Calculated properties

We ran ωB97M-V//ωB97X-D3(BJ) on gaseous BMe3(AsH3) (name: (arsine)trimethylboron) and found that its As 4p character of the vertically ionized orbital is 58 %, its As 4s character of the vertically ionized orbital is 13 %, its H 1s character of the vertically ionized orbital is 13 %, its C 2p character of the vertically ionized orbital is 10 % and its hole-orbital RMS radius (vertical ionisation) is 2.0 Å.
When the reaction C4H10O3P* + H2O → BuPO3H2 + OH* at a full inhibitor layer of butylphosphonic acid (bound by BuPO3H2 → PC4H10O3* + ½ H2; 5.9 per nm²) on bare Mo(110) (1.54 nm² cell) is calculated with rev-vdW-DF2//r²SCAN+rVV10 (remark: r2SCAN+rVV10 missed its lab check on layers' densities and losses; a higher saddle may lie on the way; includes a rearrangement of the surface; other bonds change too), the E_a from the adsorbed state is 0.77 eV.
When a free-standing (110) slab of nonpolar orthorhombic (Pbcn) HfO2 with 4 cation layers (indexed on a 4.9 × 5.7 × 5.2 Å cell, with 3 H2O taken up on each face per 39 Å² cell) is calculated with r²SCAN+rVV10 (remark: not checked against measurements), the surface stress σ_s parallel to the 5.20 Å side of the cell (+ tensile, − compressive) is -0.10 N/m, the surface stress ⊥ 5.20 Å cell edge (+ tensile, − compressive) is 0.75 N/m and the absolute in-plane shear surface stress parallel to the 5.20 Å cell edge is 0.04 N/m.
When low-density amorphous InGaZnO4 (mass density 5.24 g/cm³) containing an H_i defect (mean over sites) is calculated with HSE06 hybrid DFT (remark: a learned potential made the glass; not checked against measurements; in r2SCAN it would probably ionise first at some sites), the smallest activation energy for an elementary H jump between metal cations, charge state -1 is 0.72 eV.
When hexafluoroacetylacetone (enol) adsorbed on amorphous Si3N4 with 4.3 NH2 and 4.3 NH per nm² (coverage 0.86 per nm², reacted: split into C5HO2F6 (unbound) and H (on N), 1 O-H bond opened) is calculated with RPBE-D3//r²SCAN+rVV10 (remark: not checked against measurements; one small patch, and a learned potential made the glass; the surface is metastable, as it has a lower form; other products may be lower), the adsorption energy of the reacted state relative to the gas-phase molecule (negative if exothermic) is -1.40 eV.
When the reaction HfCp2Cl2 → Hf(C5H5)2Cl* + Cl* (HfCp2Cl2 = dichlorobis(cyclopentadienyl)hafnium) on bare (001) face of TiSi2 in the C54 structure (Strukturbericht notation) (1.57 nm² cell) is calculated with RPBE//r²SCAN+rVV10 (remark: not checked against measurements; the slab has a lower form), the energy change of reaction from isolated reactants to adsorbed products is 0.04 eV.
We ran ωB97M-V//ωB97X-D3(BJ) on the gas-phase dissociative ionization e⁻ + tBuCOOH → tBu + HOCO⁺ + 2 e⁻ (parent molecule: pivalic acid) and found that its thermochemical threshold at 0 K is 11.82 eV.
We ran r²SCAN with HSE06 band edges on tin incorporated on the phosphorus sublattice (Sn_{P}) in cubic AlP (remark: this method missed its lab check) and found that its lowest stable net charge is -1 e.